DFT results

Compound; Space group; System; Functional; Result; experiment
GeSn₅N₈; F-43m; -; DFT (PBEsol); bulk elastic modulus 182 GPa; -
Zn₂SSe; P-4m2; (001) biaxial strain, ε = +2%; Stillinger-Weber (force field); "strain energy 5.302 meV per atom; mean in-plane normal stress in the tension-positive convention 1.960 GPa"; -
ZnNi₂O₄ spinel; -; -; DFT (PBEsol); "length of lattice vector a 8.159 angstrom; crystal density 6.036 g/cm3; average nearest-neighbour interatomic distance 1.939 angstrom"; -
Ge₂Bi₂Te₅; Cm; -2% uniaxial deformation along [010]; DFT (PBEsol); atomic volume 30.8 A^3/atom; -
YC₆; Pm-3m; -; rSCAN; E_form 2.09 eV/atom; -
RuRhCo₂; R-3m; -; MACE-MPA-0 (machine-learned potential); "elastic stiffness constant C44 113.1 GPa; Voigt-Reuss-Hill Poisson ratio ν_VRH 0.266; v_L (polycrystal) 6.190 km/s; transverse sound velocity v_t of the polycrystalline aggregate 3.496 km/s; Θ_D (elastic) 495.5 K"; -
ZnTe (zinc telluride); -; (001) biaxial strain, ε = -1%; LAK; "strain energy 0.947 meV per atom; mean in-plane normal stress in the tension-positive convention -0.625 GPa"; -
RuNi; R-3m; (0001) biaxial strain, ε = -1.6%; DFT (LDA); "density of states within about 0.2 eV of the Fermi energy 1.220 states/eV per atom; mean Fermi speed 3.874 10⁵ m/s; strain energy 13.57 meV per atom"; -
HfSn₂SSe₅; -; two-dimensional structure, uniaxial strain ε_xx = +1%, x ∥ shortest lattice vector; DFT (PBE); in-plane transverse strain -0.265 %; -
cubic zirconium oxysulfide; -; -; DFT (PBE); bulk elastic modulus 131 GPa; -
KAlSiO4; P31c; -1% biaxial strain in the (0001) plane; DFT (PBEsol); average electron effective mass 0.48 mₑ; -
Sn₃SiO₈; Cmmm; (100) biaxial strain, ε = +1%; GLLB-SC; average electron effective mass 0.26 mₑ; -
InGaAlAs3; Imm2; -; DFT (LDA); atomic volume 23.9 A^3/atom; -
GaAl₂N₃; P3m1; +4.5% shear deformation between [11-20] and [1-100]; PBEsol+D3; average electron effective mass 0.37 mₑ; -
Na₃SbO₄ (sodium orthoantimonate); I-43m; -; MACE-MPA-0 (machine-learned potential); lowest zone-center optical phonon frequency (negative if imaginary) -97.92 cm⁻¹; -
defect chalcopyrite zinc gallium selenide; I-4; (001) biaxial strain, ε = +2%; DFT (PBEsol); calculated E_gap 1.43 eV; unstrained ZnGa2Se4 (defect chalcopyrite, I-4): band gap = 2.2 eV (298 K, approximate)